Calculated properties

hybrid DFT (HSE06) run on HfZrO4 (P21/c), (010) surface, ending in 2 O over HfZr, from the bulk band edges finished: conduction band minimum below the vacuum level = 3.2 eV
r2SCAN+U run on Rb2VO(P2O7) (P212121), (001) surface, ending in O over O and O, from the bulk band edges finished: conduction band minimum below the vacuum level = 2.8 eV
hybrid DFT (HSE06) run on wurtzite InSb (P63mc), (11-20) surface, ending in InSb over InSb, from the bulk band edges finished: conduction band minimum below the vacuum level = 4.3 eV; vs experiment: InSb (zincblende, F-43m): electron affinity = 4.59 eV (298 K)
hybrid DFT (HSE06) run on rhombohedral Sb2Te3 (R-3m), (01-18) surface, ending in Te over Sb, from the bulk band edges finished: conduction band minimum below the vacuum level = 4.2 eV
hybrid DFT (HSE06) run on RhLa3O6 (R-3), (10-11) surface, a half-occupied layer of Rh termination above 2 O, from the bulk band edges finished: conduction band minimum below the vacuum level = 1.7 eV
hybrid DFT (HSE06) run on ordered AgIn0.5Ga0.5TeSe (C2), (11-1) surface, Ag termination above Se, from the bulk band edges finished: conduction band minimum below the vacuum level = 4.5 eV
r2SCAN+rVV10 run on C6H15NO8 (P21), (100) surface, H (out of HO) termination above H, O (out of HO) and H, from the bulk band edges finished: conduction band minimum below the vacuum level = 1.6 eV
DFT (r2SCAN) run on Ti2KH2F11 (P-1), (001) surface, F termination above K, from the bulk band edges finished: conduction band minimum below the vacuum level = 4.7 eV
hybrid DFT (HSE06) run on YAsTe (Pnma), (102) surface, a half-occupied layer of As termination above As, from the bulk band edges finished: conduction band minimum below the vacuum level = 4.6 eV
hybrid DFT (HSE06) run on BaMnO2Se (Cmcm), (010) surface, ending in Se over Ba, from the bulk band edges finished: conduction band minimum below the vacuum level = 4.5 eV
hybrid DFT (HSE06) run on HfMnO3 (R-3), (0001) surface, Mn termination above 3 O, from the bulk band edges finished: conduction band minimum below the vacuum level = 0.7 eV
DFT (r2SCAN) run on monoclinic SiP2O7, (100) surface, 2 O termination above O and O, from the bulk band edges finished: conduction band minimum below the vacuum level = 2.4 eV
DFT (r2SCAN) run on Ti4Pd3CaO12 (Im-3), (110) surface, 2 O termination above O, from the bulk band edges finished: conduction band minimum below the vacuum level = 5.1 eV
hybrid DFT (HSE06) run on PtK2Te2 (Immm), (001) surface, K termination above PtTe2, from the bulk band edges finished: conduction band minimum below the vacuum level = 1.2 eV
hybrid DFT (HSE06) run on BeZn4S5 (I-4m2), (001) surface, a half-occupied layer of Be termination above S, from the bulk band edges finished: conduction band minimum below the vacuum level = 2.8 eV
r2SCAN+rVV10 run on C12H12F4O8Zn (P-1), (110) surface, H termination above H3O3, from the bulk band edges finished: conduction band minimum below the vacuum level = 2.8 eV
DFT (r2SCAN) run on Sr2PO3N (Pnma), (101) surface, 2 O termination above Sr, from the bulk band edges finished: conduction band minimum below the vacuum level = 0.1 eV
hybrid DFT (HSE06) run on SnPtSe (Pca21), (021) surface, a half-occupied layer of Se termination above Pt, from the bulk band edges finished: conduction band minimum below the vacuum level = 4.9 eV
hybrid DFT (HSE06) run on CaNi2O5 (Pmmn), (011) surface, O termination above Ni (out of NiO), O and NiO, from the bulk band edges finished: conduction band minimum below the vacuum level = 4.6 eV
r2SCAN+U run on CoSr2F6 (P21/c), (001) surface, F termination above Co, from the bulk band edges finished: conduction band minimum below the vacuum level = 2.9 eV
DFT (r2SCAN) run on NdNaS2 (R-3m), (10-14) surface, NdNaS2 termination above NdNaS2, from the bulk band edges (remark: 4f levels left out) finished: conduction band minimum below the vacuum level = 2.8 eV
DFT (r2SCAN) run on delafossite AgYbO2, (01-12) surface, O termination above YbAg, from the bulk band edges finished: conduction band minimum below the vacuum level = 4.4 eV
hybrid DFT (HSE06) run on ordered Mg0.5Zn0.5Se (R3m), (10-14) surface, a half-occupied layer of MgZn termination above 2 Se, from the bulk band edges finished: conduction band minimum below the vacuum level = 3.5 eV
hybrid DFT (HSE06) run on TbN (Fm-3m), (210) surface, TbN termination above TbN, from the bulk band edges (remark: 4f levels left out) finished: conduction band minimum below the vacuum level = 2.9 eV
DFT (r2SCAN) run on ordered ZnSe0.2S0.8 (I-4m2), (001) surface, a half-occupied layer of Zn termination above S, Zn, S, Zn and Se, from the bulk band edges finished: conduction band minimum below the vacuum level = 3.3 eV
r2SCAN+rVV10 run on ordered GeSe0.5S0.5 (Pmc21), (110) surface, SeS termination above Ge, from the bulk band edges finished: conduction band minimum below the vacuum level = 4.2 eV
hybrid DFT (HSE06) run on Cd2MgO3 (Cmc21), (100) surface, Cd termination above O, from the bulk band edges finished: conduction band minimum below the vacuum level = 4.4 eV
DFT (r2SCAN) run on ordered Hf0.875Zr0.125O2 (I-4m2), (101) surface, 2 O termination above 2 O and Hf3Zr, from the bulk band edges finished: conduction band minimum below the vacuum level = 2.5 eV
r2SCAN+U run on Mn2O(BO3) (P21/c), (10-1) surface, ending in Mn2O3B over O, from the bulk band edges finished: conduction band minimum below the vacuum level = 3.8 eV
DFT (r2SCAN) run on Ba2Gd(BO3)2Cl (P21/m), (001) surface, ending in Ba over Cl, from the bulk band edges finished: conduction band minimum below the vacuum level = 0.1 eV
DFT (r2SCAN) run on Sc2Ba3O5S (P4/mmm), (112) surface, Sc termination above Ba, from the bulk band edges finished: conduction band minimum below the vacuum level = -0.3 eV
r2SCAN+U run on W2MgO6 (Pmn21), (100) surface, MgO2 termination above 2 O, from the bulk band edges finished: conduction band minimum below the vacuum level = 3.7 eV